First-principles data

crystal  space group  system  functional  remark  result
MgBi$_2$O$_6$  P4$_2$/mnm, No. 136  $\mathrm{Li_{Bi}}$ defect, 1 out of 8  PBEsol+U  -  net spin moment of the cell 3.988 μB; largest spin moment on one atom 0.558 μB
Sr$_2$ZnWO$_6$  I4/m, No. 87  $\mathrm{K_{Sr}}$ defect, 1 out of 6  r2SCAN+rVV10  doubtful  net spin moment of the cell 0.161 μB; largest spin moment on one atom 0.030 μB
VSe$_2$H  -  neutral $\mathrm{v_{V}}$ defect in a sheet, 48-atom supercell  DFT (r2SCAN)  -  net spin moment of the cell 3 μB; largest spin moment on one atom 0.286 μB
alpha-Si$_3$N$_4$  P31c, No. 159  $\mathrm{Ag_{Si}}$ defect (site 1 of 2), 1 out of 24  DFT (PBEsol)  -  net spin moment of the cell 1 μB; largest spin moment on one atom 0.221 μB
RbLiTeCl6  P312  neutral Rb interstitial, 27-atom cell  DFT (PBEsol)  -  net spin moment of the cell 1 μB; largest spin moment on one atom 0.126 μB
BaBS$_3$  P1, No. 1  $\mathrm{Y_{Ba}}$ defect (10-fold site), 1 out of 6  BEEF-vdW  -  net spin moment of the cell 0.995 μB; largest spin moment on one atom 0.131 μB
CoSb$_2$O$_3$Br$_2$  -  $\mathrm{Pb_{Sb}}$ defect in a sheet, 12.5% Pb doping  DFT (PBEsol)  not the ground state  net spin moment of the cell 13 μB; largest spin moment on one atom 2.473 μB
KBaSb  P31m  neutral Ba vacancy, 27-atom cell  r2SCAN+SOC  doubtful: the moment doesn't fit the electron count, so bands are partly filled on this k-mesh  net spin moment of the cell 1.105 μB; largest spin moment on one atom 0.184 μB; largest orbital moment on one atom, in size 0.039 μB
Rh2O3(II)-type Al$_2$O$_3$  -  $\mathrm{Cd_{Al}}$ defect, 1 out of 16  rMGGAC  -  net spin moment of the cell 1.013 μB; largest spin moment on one atom 0.202 μB
HCrO2  Cc  neutral H vacancy, 32-atom cell  DFT (r2SCAN)  -  net spin moment of the cell 1 μB; largest spin moment on one atom 2.535 μB
BaHfS$_3$  R$\bar{3}$c, No. 167  neutral $\mathrm{V_{Ba}}$ defect, 30-atom supercell  DFT (PBEsol)  doubtful  net spin moment of the cell 0.362 μB; largest spin moment on one atom 0.034 μB
ferropseudobrookite (FeTi$_2$O$_5$)  -  $\mathrm{F_{O}}$ defect (next to 1 Fe and 3 Ti), 1 out of 30  r2SCAN+rVV10  -  net spin moment of the cell 25 μB; largest spin moment on one atom 3.542 μB
CaOCl  -  neutral $\mathrm{V_{Cl}}$ defect in a sheet, 24-atom supercell  MS0  -  net spin moment of the cell 1 μB; largest spin moment on one atom 0.439 μB
chalcopyrite MgSiAs$_2$  I$\bar{4}$2d, No. 122  $\mathrm{Y_{Mg}}$ defect, 1 out of 16  TASK  doubtful: the moment doesn't fit the electron count, so bands are partly filled on this k-mesh  net spin moment of the cell 0.750 μB; largest spin moment on one atom 0.209 μB
CsKSeF$_6$  P312, No. 149  neutral $\mathrm{H_{i}}$ defect, 27-atom supercell  DFT (PBEsol)  -  net spin moment of the cell 1 μB; largest spin moment on one atom 0.370 μB
ZnGeO$_3$ ilmenite  -  $\mathrm{Nb_{Ge}}$ defect, 1 out of 8  DFT (PBEsol)  doubtful  net spin moment of the cell 0.480 μB; largest spin moment on one atom 0.323 μB
CrI3  -  Mn substituting for Cr in a sheet, 1 in 8  BLYP  -  net spin moment of the cell 25 μB; largest spin moment on one atom 3.998 μB
K$_2$Pb$_2$O$_3$  I2$_1$3, No. 199  neutral $\mathrm{V_{K}}$ defect, 28-atom supercell  v2-sregTM  doubtful  net spin moment of the cell 0.490 μB; largest spin moment on one atom 0.040 μB
CdMnBr$_4$  R$\bar{3}$m, No. 166  $\mathrm{Ga_{Mn}}$ defect, 1 out of 4  DFT (LDA)  doubtful: the moment doesn't fit the electron count, so bands are partly filled on this k-mesh  net spin moment of the cell 14.22 μB; largest spin moment on one atom 4.291 μB
RbCrSnSe$_4$  Pm, No. 6  neutral $\mathrm{V_{Se}}$ defect (site 1 of 4), 28-atom supercell  HISS  -  net spin moment of the cell 12 μB; largest spin moment on one atom 3.282 μB
Cd$_4$GeSe$_6$  Cc, No. 9  $\mathrm{P_{Se}}$ defect (site 1 of 6), 1 out of 24  DFT (r2SCAN)  -  net spin moment of the cell 1 μB; largest spin moment on one atom 0.409 μB
ordered In$_{0.25}$Ga$_{0.625}$Al$_{0.125}$P  P3m1, No. 156  neutral $\mathrm{V_{P}}$ defect (site 6 of 8), 48-atom supercell  DFT (r2SCAN)  doubtful  net spin moment of the cell 1 μB
Ta$_2$VO$_6$  C2/m, No. 12  $\mathrm{F_{O}}$ defect (next to 1 Ta), 1 out of 24  DFT (r2SCAN)  -  net spin moment of the cell 13 μB; largest spin moment on one atom 2.387 μB
TeO3  R-3c  Si substituting for Te, 1 in 8  mBJ  -  net spin moment of the cell 2 μB; largest spin moment on one atom 0.334 μB
titanite-type CaAlSiO$_4$F  -  $\mathrm{Ge_{Al}}$ defect, 1 out of 6  DFT (PBEsol)  -  net spin moment of the cell 1 μB; largest spin moment on one atom 0.282 μB
RbSbS$_2$  P$\bar{1}$, No. 2  $\mathrm{Pb_{Sb}}$ defect (site 2 of 2), 12.5% Pb doping  DFT (PBEsol)  -  net spin moment of the cell 1 μB; largest spin moment on one atom 0.192 μB
CsC  Pnma, No. 62  $\mathrm{B_{C}}$ defect (6-fold site), 1 out of 16  AM05  -  net spin moment of the cell 1 μB; largest spin moment on one atom 0.455 μB
monoclinic MgWO$_4$  -  $\mathrm{Zr_{W}}$ defect, 1 out of 4  DFT (r2SCAN)  -  net spin moment of the cell 2 μB; largest spin moment on one atom 0.711 μB
PbFCl-type TbOCl  -  $\mathrm{F_{O}}$ defect, 1 out of 8  DFT (PBEsol)  -  net spin moment of the cell 47 μB; largest spin moment on one atom 5.730 μB
YSiTe$_3$  -  neutral $\mathrm{V_{Y}}$ defect in a sheet, 40-atom supercell  DFT (r2SCAN)  -  net spin moment of the cell 3 μB; largest spin moment on one atom 0.204 μB
Heusler MnCo$_2$Si  Fm$\bar{3}$m, No. 225  $\mathrm{Zn_{Co}}$ defect, 1 out of 16  DFT (r2SCAN)  doubtful  net spin moment of the cell 39.77 μB
α-quartz SiO2  P3221  Li substituting for Si, 16.7% Li  r2SCAN+rVV10  -  net spin moment of the cell 3 μB; largest spin moment on one atom 0.658 μB